When the AlAs$_{0.1875}$P$_{0.3125}$Sb$_{0.5}$/InPSb (Sb content 31.25%) interface, coherently strained to (001)-oriented InP is calculated with HSE06 + spin-orbit coupling, the valence band discontinuity ΔE$_v$ (positive if higher in AlAs$_{0.1875}$P$_{0.3125}$Sb$_{0.5}$) is -0.431 eV.